DFT results

With binary-encounter-Bethe (BEB) theory on Hartree-Fock orbitals with an ωB97M-V threshold, we obtain for gaseous Ir(acac)(C2H4) (name: (acetylacetonato)(ethylene)iridium) (remark: not checked against measurements; Hartree-Fock's electronic state may differ from DFT's) an electron-impact ionization rate coefficient (Maxwellian electrons, kT = 2 eV) of 1.3e-15 m³/s, an electron-impact ionization rate coefficient (Maxwellian electrons, kT = 3 eV) of 7.7e-15 m³/s, an electron-impact ionization rate coefficient (Maxwellian electrons, kT = 5 eV) of 4e-14 m³/s and an electron-impact ionization rate coefficient (Maxwellian electrons, kT = 10 eV) of 1.9e-13 m³/s.

With binary-encounter-Bethe (BEB) theory on Hartree-Fock orbitals with an ωB97M-V threshold, we obtain for gaseous SnF4(CO) (name: carbonyltetrafluorotin) (remark: not checked against measurements; its ionization threshold is unsure) an electron-impact ionization rate coefficient (Maxwellian electrons, kT = 2 eV) of 1.1e-17 m³/s, an electron-impact ionization rate coefficient (Maxwellian electrons, kT = 3 eV) of 2.4e-16 m³/s, an electron-impact ionization rate coefficient (Maxwellian electrons, kT = 5 eV) of 3.4e-15 m³/s and an electron-impact ionization rate coefficient (Maxwellian electrons, kT = 10 eV) of 3.2e-14 m³/s.

Calculations on gaseous AsH2(NHMe) (name: (methylamino)arsine) with binary-encounter-Bethe (BEB) theory on Hartree-Fock orbitals with an ωB97M-V threshold (remark: not checked against measurements) yield an electron-impact ionization rate coefficient (Maxwellian electrons, kT = 2 eV) of 4e-16 m³/s, an electron-impact ionization rate coefficient (Maxwellian electrons, kT = 3 eV) of 2.8e-15 m³/s, an electron-impact ionization rate coefficient (Maxwellian electrons, kT = 5 eV) of 1.6e-14 m³/s and an electron-impact ionization rate coefficient (Maxwellian electrons, kT = 10 eV) of 7.5e-14 m³/s.

Calculations on gaseous POBr (name: bromooxophosphorus) with binary-encounter-Bethe (BEB) theory on Hartree-Fock orbitals with an ωB97M-V threshold (remark: not checked against measurements) yield an electron-impact ionization rate coefficient (Maxwellian electrons, kT = 2 eV) of 1.6e-16 m³/s, an electron-impact ionization rate coefficient (Maxwellian electrons, kT = 3 eV) of 1.5e-15 m³/s, an electron-impact ionization rate coefficient (Maxwellian electrons, kT = 5 eV) of 1e-14 m³/s and an electron-impact ionization rate coefficient (Maxwellian electrons, kT = 10 eV) of 5.4e-14 m³/s.

With binary-encounter-Bethe (BEB) theory on Hartree-Fock orbitals with an ωB97M-V threshold, we obtain for gaseous IrI (name: iridium monoiodide) (remark: not checked against measurements; Hartree-Fock's electronic state may differ from DFT's) an electron-impact ionization rate coefficient (Maxwellian electrons, kT = 2 eV) of 7.5e-16 m³/s, an electron-impact ionization rate coefficient (Maxwellian electrons, kT = 3 eV) of 4.9e-15 m³/s, an electron-impact ionization rate coefficient (Maxwellian electrons, kT = 5 eV) of 2.5e-14 m³/s and an electron-impact ionization rate coefficient (Maxwellian electrons, kT = 10 eV) of 1.1e-13 m³/s.

Calculations on gaseous Ga(NH2) (name: amidogallium) with binary-encounter-Bethe (BEB) theory on Hartree-Fock orbitals with an ωB97M-V threshold (remark: not checked against measurements) yield an electron-impact ionization rate coefficient (Maxwellian electrons, kT = 2 eV) of 3.2e-16 m³/s, an electron-impact ionization rate coefficient (Maxwellian electrons, kT = 3 eV) of 2.1e-15 m³/s, an electron-impact ionization rate coefficient (Maxwellian electrons, kT = 5 eV) of 1.1e-14 m³/s and an electron-impact ionization rate coefficient (Maxwellian electrons, kT = 10 eV) of 4.8e-14 m³/s.

With binary-encounter-Bethe (BEB) theory on Hartree-Fock orbitals with an ωB97M-V threshold, we obtain for gaseous BiPh3 (name: triphenylbismuth) (remark: not checked against measurements) an electron-impact ionization rate coefficient (Maxwellian electrons, kT = 2 eV) of 2e-15 m³/s, an electron-impact ionization rate coefficient (Maxwellian electrons, kT = 3 eV) of 1.3e-14 m³/s, an electron-impact ionization rate coefficient (Maxwellian electrons, kT = 5 eV) of 6.9e-14 m³/s and an electron-impact ionization rate coefficient (Maxwellian electrons, kT = 10 eV) of 3.2e-13 m³/s.

With binary-encounter-Bethe (BEB) theory on Hartree-Fock orbitals with an ωB97M-V threshold, we obtain for gaseous TiF3(NH3) (name: amminetrifluorotitanium) (remark: not checked against measurements; Hartree-Fock's electronic state may differ from DFT's) an electron-impact ionization rate coefficient (Maxwellian electrons, kT = 2 eV) of 1e-16 m³/s, an electron-impact ionization rate coefficient (Maxwellian electrons, kT = 3 eV) of 7.3e-16 m³/s, an electron-impact ionization rate coefficient (Maxwellian electrons, kT = 5 eV) of 5.6e-15 m³/s and an electron-impact ionization rate coefficient (Maxwellian electrons, kT = 10 eV) of 3.9e-14 m³/s.

With binary-encounter-Bethe (BEB) theory on Hartree-Fock orbitals with an ωB97M-V threshold, we obtain for gaseous BiH (name: bismuth monohydride) (remark: not checked against measurements) an electron-impact ionization rate coefficient (Maxwellian electrons, kT = 2 eV) of 8.9e-16 m³/s, an electron-impact ionization rate coefficient (Maxwellian electrons, kT = 3 eV) of 4.7e-15 m³/s, an electron-impact ionization rate coefficient (Maxwellian electrons, kT = 5 eV) of 2e-14 m³/s and an electron-impact ionization rate coefficient (Maxwellian electrons, kT = 10 eV) of 6.9e-14 m³/s.

Calculations on gaseous BCl2(OPh) (name: dichloro(phenoxy)borane) with binary-encounter-Bethe (BEB) theory on Hartree-Fock orbitals with an ωB97M-V threshold (remark: not checked against measurements) yield an electron-impact ionization rate coefficient (Maxwellian electrons, kT = 2 eV) of 4.7e-16 m³/s, an electron-impact ionization rate coefficient (Maxwellian electrons, kT = 3 eV) of 3.7e-15 m³/s, an electron-impact ionization rate coefficient (Maxwellian electrons, kT = 5 eV) of 2.4e-14 m³/s and an electron-impact ionization rate coefficient (Maxwellian electrons, kT = 10 eV) of 1.3e-13 m³/s.

With binary-encounter-Bethe (BEB) theory on Hartree-Fock orbitals with an ωB97M-V threshold, we obtain for gaseous InH2Me (name: dihydrido(methyl)indium) (remark: not checked against measurements) an electron-impact ionization rate coefficient (Maxwellian electrons, kT = 2 eV) of 2.5e-16 m³/s, an electron-impact ionization rate coefficient (Maxwellian electrons, kT = 3 eV) of 2e-15 m³/s, an electron-impact ionization rate coefficient (Maxwellian electrons, kT = 5 eV) of 1.2e-14 m³/s and an electron-impact ionization rate coefficient (Maxwellian electrons, kT = 10 eV) of 5.9e-14 m³/s.

With binary-encounter-Bethe (BEB) theory on Hartree-Fock orbitals with an ωB97M-V threshold, we obtain for gaseous GeH(CF3) (name: hydrido(trifluoromethyl)germanium) (remark: not checked against measurements) an electron-impact ionization rate coefficient (Maxwellian electrons, kT = 2 eV) of 1.7e-16 m³/s, an electron-impact ionization rate coefficient (Maxwellian electrons, kT = 3 eV) of 1.3e-15 m³/s, an electron-impact ionization rate coefficient (Maxwellian electrons, kT = 5 eV) of 8.3e-15 m³/s and an electron-impact ionization rate coefficient (Maxwellian electrons, kT = 10 eV) of 4.5e-14 m³/s.

Calculations on gaseous HfMeCl2 (name: dichloro(methyl)hafnium) with binary-encounter-Bethe (BEB) theory on Hartree-Fock orbitals with an ωB97M-V threshold (remark: not checked against measurements; Hartree-Fock's electronic state may differ from DFT's) yield an electron-impact ionization rate coefficient (Maxwellian electrons, kT = 2 eV) of 4.9e-16 m³/s, an electron-impact ionization rate coefficient (Maxwellian electrons, kT = 3 eV) of 3.3e-15 m³/s, an electron-impact ionization rate coefficient (Maxwellian electrons, kT = 5 eV) of 2e-14 m³/s and an electron-impact ionization rate coefficient (Maxwellian electrons, kT = 10 eV) of 1e-13 m³/s.

Calculations on gaseous MoCl5(NH2) (name: amidopentachloromolybdenum) with binary-encounter-Bethe (BEB) theory on Hartree-Fock orbitals with an ωB97M-V threshold (remark: not checked against measurements; Hartree-Fock's electronic state may differ from DFT's) yield an electron-impact ionization rate coefficient (Maxwellian electrons, kT = 2 eV) of 3.1e-16 m³/s, an electron-impact ionization rate coefficient (Maxwellian electrons, kT = 3 eV) of 3.2e-15 m³/s, an electron-impact ionization rate coefficient (Maxwellian electrons, kT = 5 eV) of 2.5e-14 m³/s and an electron-impact ionization rate coefficient (Maxwellian electrons, kT = 10 eV) of 1.4e-13 m³/s.

With binary-encounter-Bethe (BEB) theory on Hartree-Fock orbitals with an ωB97M-V threshold, we obtain for gaseous SiCl(OEt) (name: chloro(ethoxo)silicon) (remark: not checked against measurements) an electron-impact ionization rate coefficient (Maxwellian electrons, kT = 2 eV) of 2.8e-16 m³/s, an electron-impact ionization rate coefficient (Maxwellian electrons, kT = 3 eV) of 2.3e-15 m³/s, an electron-impact ionization rate coefficient (Maxwellian electrons, kT = 5 eV) of 1.6e-14 m³/s and an electron-impact ionization rate coefficient (Maxwellian electrons, kT = 10 eV) of 8.4e-14 m³/s.

With binary-encounter-Bethe (BEB) theory on Hartree-Fock orbitals with an ωB97M-V threshold, we obtain for gaseous MgH(OMe) (name: hydrido(methoxo)magnesium) (remark: not checked against measurements) an electron-impact ionization rate coefficient (Maxwellian electrons, kT = 2 eV) of 4.7e-16 m³/s, an electron-impact ionization rate coefficient (Maxwellian electrons, kT = 3 eV) of 3.2e-15 m³/s, an electron-impact ionization rate coefficient (Maxwellian electrons, kT = 5 eV) of 1.7e-14 m³/s and an electron-impact ionization rate coefficient (Maxwellian electrons, kT = 10 eV) of 7.2e-14 m³/s.

With binary-encounter-Bethe (BEB) theory on Hartree-Fock orbitals with an ωB97M-V threshold, we obtain for gaseous CaS (name: calcium monosulfide) (remark: not checked against measurements) an electron-impact ionization rate coefficient (Maxwellian electrons, kT = 2 eV) of 4.2e-15 m³/s, an electron-impact ionization rate coefficient (Maxwellian electrons, kT = 3 eV) of 1.7e-14 m³/s, an electron-impact ionization rate coefficient (Maxwellian electrons, kT = 5 eV) of 5.9e-14 m³/s and an electron-impact ionization rate coefficient (Maxwellian electrons, kT = 10 eV) of 1.7e-13 m³/s.

With binary-encounter-Bethe (BEB) theory on Hartree-Fock orbitals with an ωB97M-V threshold, we obtain for gaseous SiH2(OSiMe3) (name: dihydrido(trimethylsiloxo)silicon) (remark: not checked against measurements) an electron-impact ionization rate coefficient (Maxwellian electrons, kT = 2 eV) of 5e-16 m³/s, an electron-impact ionization rate coefficient (Maxwellian electrons, kT = 3 eV) of 3.4e-15 m³/s, an electron-impact ionization rate coefficient (Maxwellian electrons, kT = 5 eV) of 2.1e-14 m³/s and an electron-impact ionization rate coefficient (Maxwellian electrons, kT = 10 eV) of 1.1e-13 m³/s.

With binary-encounter-Bethe (BEB) theory on Hartree-Fock orbitals with an ωB97M-V threshold, we obtain for gaseous Ta(SH) (name: (sulfanyl)tantalum) (remark: not checked against measurements; Hartree-Fock's electronic state may differ from DFT's; a ground state's spin is unsure) an electron-impact ionization rate coefficient (Maxwellian electrons, kT = 2 eV) of 1.1e-15 m³/s, an electron-impact ionization rate coefficient (Maxwellian electrons, kT = 3 eV) of 5.8e-15 m³/s, an electron-impact ionization rate coefficient (Maxwellian electrons, kT = 5 eV) of 2.6e-14 m³/s and an electron-impact ionization rate coefficient (Maxwellian electrons, kT = 10 eV) of 9.9e-14 m³/s.

With binary-encounter-Bethe (BEB) theory on Hartree-Fock orbitals with an ωB97M-V threshold, we obtain for gaseous SnCl3I (name: trichloroiodotin) (remark: not checked against measurements) an electron-impact ionization rate coefficient (Maxwellian electrons, kT = 2 eV) of 4e-16 m³/s, an electron-impact ionization rate coefficient (Maxwellian electrons, kT = 3 eV) of 3.6e-15 m³/s, an electron-impact ionization rate coefficient (Maxwellian electrons, kT = 5 eV) of 2.4e-14 m³/s and an electron-impact ionization rate coefficient (Maxwellian electrons, kT = 10 eV) of 1.3e-13 m³/s.

Calculations on gaseous Hf(OMe)4(AsH3) (name: (arsine)tetramethoxohafnium) with binary-encounter-Bethe (BEB) theory on Hartree-Fock orbitals with an ωB97M-V threshold (remark: not checked against measurements; Hartree-Fock's electronic state may differ from DFT's) yield an electron-impact ionization rate coefficient (Maxwellian electrons, kT = 2 eV) of 4.6e-16 m³/s, an electron-impact ionization rate coefficient (Maxwellian electrons, kT = 3 eV) of 4.1e-15 m³/s, an electron-impact ionization rate coefficient (Maxwellian electrons, kT = 5 eV) of 2.9e-14 m³/s and an electron-impact ionization rate coefficient (Maxwellian electrons, kT = 10 eV) of 1.6e-13 m³/s.

Calculations on gaseous ReOBr (name: bromooxorhenium) with binary-encounter-Bethe (BEB) theory on Hartree-Fock orbitals with an ωB97M-V threshold (remark: not checked against measurements; Hartree-Fock's electronic state may differ from DFT's) yield an electron-impact ionization rate coefficient (Maxwellian electrons, kT = 2 eV) of 2.7e-16 m³/s, an electron-impact ionization rate coefficient (Maxwellian electrons, kT = 3 eV) of 2.2e-15 m³/s, an electron-impact ionization rate coefficient (Maxwellian electrons, kT = 5 eV) of 1.4e-14 m³/s and an electron-impact ionization rate coefficient (Maxwellian electrons, kT = 10 eV) of 7.1e-14 m³/s.

With binary-encounter-Bethe (BEB) theory on Hartree-Fock orbitals with an ωB97M-V threshold, we obtain for gaseous GeCl3(StBu) (name: (tert-butanethiolato)trichlorogermane) (remark: not checked against measurements) an electron-impact ionization rate coefficient (Maxwellian electrons, kT = 2 eV) of 4.2e-16 m³/s, an electron-impact ionization rate coefficient (Maxwellian electrons, kT = 3 eV) of 4e-15 m³/s, an electron-impact ionization rate coefficient (Maxwellian electrons, kT = 5 eV) of 2.9e-14 m³/s and an electron-impact ionization rate coefficient (Maxwellian electrons, kT = 10 eV) of 1.6e-13 m³/s.

Calculations on gaseous InMe3(NHMe2) (name: (dimethylamine)trimethylindium) with binary-encounter-Bethe (BEB) theory on Hartree-Fock orbitals with an ωB97M-V threshold (remark: not checked against measurements) yield an electron-impact ionization rate coefficient (Maxwellian electrons, kT = 2 eV) of 8.1e-16 m³/s, an electron-impact ionization rate coefficient (Maxwellian electrons, kT = 3 eV) of 5.3e-15 m³/s, an electron-impact ionization rate coefficient (Maxwellian electrons, kT = 5 eV) of 3.1e-14 m³/s and an electron-impact ionization rate coefficient (Maxwellian electrons, kT = 10 eV) of 1.5e-13 m³/s.